First-principles data

Calculations on Rb3K2IO6 [C2/m] with r2SCAN yield a calculated minimum direct band gap of 2.42 eV and a calculated SOC-corrected band gap of 2.40 eV.
Calculations on Na3LaY2Se6 [C2/m] with HSE06 yield a calculated minimum direct band gap of 3.12 eV, a calculated SOC-corrected band gap of 2.62 eV and a calculated min. direct gap (incl. SOC) of 3.10 eV.
With HSE06, we obtain for SrSnS2 [P21/c] a calculated minimum direct band gap of 2.01 eV, a calculated SOC-corrected band gap of 1.82 eV and a calculated min. direct gap (incl. SOC) of 1.95 eV.
Calculations on Mg2MoO4(SeO3) [P21] with HSE06 yield a calculated minimum direct band gap of 5.36 eV and a calculated SOC-corrected band gap of 5.33 eV.